Simulation summary

According to PET-MAD-S 1.6+D3(BJ) (machine-learned potential), WMoSSe₃ (Pmn2₁) has a heat of formation of -0.77 eV/atom.

According to PBE, BaMnAsBi (I4/mmm) has a heat of formation of -0.62 eV/atom.

According to PET-OMat-S (machine-learned potential), indium gallium aluminum arsenide (In₂GaAlAs₄) (Cm) has a heat of formation of -0.30 eV/atom.

According to r2SCAN, strontium scandium hafnium oxide (SrSc₂HfO₆) (Pmc2₁) (remark: doubtful: it includes the strain energy of another functional's geometry) has a heat of formation of -3.64 eV/atom.

At the PET-OMat-S (machine-learned potential) level, lead titanium nitride (PbTiN₂) (R3̄m) shows a heat of formation of -0.43 eV/atom.

At the PET-MAD-S 1.6 (machine-learned potential) level, SnGeSe2 (R-3m) shows a heat of formation of -0.27 eV/atom.

In experiments on AlCu (C2/m), the formation enthalpy is -9.8 kcal/mol, or -0.212 eV/atom (298 K). At the r2SCAN level, eta2-AlCu (C2/m) shows a heat of formation of -0.24 eV/atom.

At the PBE level, P₄As (I4/mmm) shows a heat of formation of 0.38 eV/atom.

In the lab, Ga2O3 (C2/m) shows a formation enthalpy of -1089 kJ/mol, or -2.257 eV/atom (298.15 K). At the PBEsol level, gallium oxide (Ga₂O₃) (R3m) shows a heat of formation of -1.90 eV/atom.

According to LDA, scandium indium nitride (Sc₄InN₅) (Immm) (remark: doubtful: it includes the strain energy of another functional's geometry) has a heat of formation of -1.90 eV/atom.

At the PBEsol level, La₂CdGa intermetallic (Amm2) (remark: doubtful: it includes the strain energy of another functional's geometry) shows a heat of formation of -0.38 eV/atom.

At the optB86b-vdW level, osmium mercury silicide (Os₄Hg₃Si₃) (C2/m) (remark: doubtful: it includes the strain energy of another functional's geometry) shows a heat of formation of 0.22 eV/atom.